Q: What does DFT (r2SCAN) give for AlGa2P2As (space group P3m1, #156)?
A: The computed band gap is 1.83 eV.